crystal & symmetry & system & theory & remark & result \\
\hline
Mg$_3$Rh$_3$Bi & R$\bar{3}$m, rhombohedral & substitutional gold impurity at the bismuth site ($\mathrm{Au_{Bi}}$), on 1 of 4 sublattice sites & r2SCAN+rVV10 & doubtful: it includes the strain energy of another functional's geometry & substitutional energy -0.3 eV \\
Ru$_2$RhCo$_4$ & Cm, monoclinic & - & MVS & - & net magnetization 1.2 μB per atom \\